Simulation summary

Fe₂MnY₂ [#59] | r2SCAN meta-GGA | largest spin moment within a sphere: 3.52 μB
RhSr [#62] | r2SCAN meta-GGA | largest spin moment within a sphere: 0.28 μB | best other order less best altermagnet: -2.6 meV per magnetic atom
Br₄CoKNa [#11] | r²SCAN+U+rVV10 | largest spin moment within a sphere: 2.59 μB
La2CrB10 [Pbam] | r2SCAN meta-GGA | largest spin moment within a sphere: 2.35 μB | best other order less best altermagnet: -15 meV per magnetic atom